{"formula": "ZrPtSe2Te2", "sg": "Pm", "case": "sheet, 1 layer", "xc": "DFT (PBEsol)", "electron affinity (EA) [eV]": 4.37}